DFT results

| crystal | space group | functional | average Se-site bond length (5 nearest neighbors) [Å] |
|---|---|---|---|
| YAgSe2 | C2 | r2SCAN meta-GGA | 2.812 |